[DFT-r2SCAN] Ga₂NAs (#156), +0.5% biaxial strain in the (0001) plane: resistivity times mean free path, ρλ (along c) = 108.8 10⁻¹⁶ Ω m², energy relative to the unstrained cell = 0.567 meV/atom, mean in-plane stress, positive in tension = 1.040 GPa
[DFT-r2SCAN] molybdenum nickel germanide MoNiGe₂ (#99), on the lattice of MoNiCu2 (remark: doubtful): resistivity times mean free path, ρλ (along c) = 20.45 10⁻¹⁶ Ω m²
[DFT-r2SCAN] yttrium copper silicide YCuSi (#129): resistivity times mean free path, ρλ (along c) = 37.83 10⁻¹⁶ Ω m²
[DFT-r2SCAN] intermetallic BaCuZnGa₂ (#119), on the lattice of BaAuZnGa2: resistivity times mean free path, ρλ (along c) = 16.76 10⁻¹⁶ Ω m²
[DFT-r2SCAN] intermetallic Ni₃InAl₂ (#123): resistivity times mean free path, ρλ (along c) = 15.02 10⁻¹⁶ Ω m²
[DFT-r2SCAN] Zr₃C₂N (#139): resistivity times mean free path, ρλ (along c) = 14.68 10⁻¹⁶ Ω m²
[DFT-r2SCAN] rhombohedral Ni3Se2 (R32): resistivity times mean free path, ρλ (along c) = 18.27 10⁻¹⁶ Ω m²
[DFT-r2SCAN] SrTaPt (P4/nmm) (remark: doubtful: two programs disagree under PBEsol): resistivity times mean free path, ρλ (along c) = 65.54 10⁻¹⁶ Ω m²
[DFT-r2SCAN] tantalum niobium titanium carbide TaNbTi₂C₂ (#156): resistivity times mean free path, ρλ (along c) = 8.788 10⁻¹⁶ Ω m²
[DFT-r2SCAN] intermetallic Ta₃W₂V (#123): resistivity times mean free path, ρλ (along c) = 8.337 10⁻¹⁶ Ω m²
[DFT-r2SCAN] intermetallic Nb₂In (#139): resistivity times mean free path, ρλ (along c) = 45.83 10⁻¹⁶ Ω m²
[DFT-r2SCAN] intermetallic Ti₂Cu₂InGa (#187), on the lattice of Ti2Pd2InGa: resistivity times mean free path, ρλ (along c) = 5.130 10⁻¹⁶ Ω m²
[DFT-PBEsol] BaLa2O2 (I4/mmm), on the lattice of BaY2O2: resistivity times mean free path, ρλ (along c) = 28.93 10⁻¹⁶ Ω m²
[DFT-r2SCAN] scandium ruthenium boride ScRu₃B₂ (#191): resistivity times mean free path, ρλ (along c) = 8.186 10⁻¹⁶ Ω m²
[DFT-r2SCAN] ScZrP (P4/nmm), on the lattice of ScTiP: resistivity times mean free path, ρλ (along c) = 19.38 10⁻¹⁶ Ω m²
[DFT-PBEsol] intermetallic PtAu (#123), 3 + 3 superlattice: resistivity times mean free path, ρλ (along c) = 11.16 10⁻¹⁶ Ω m²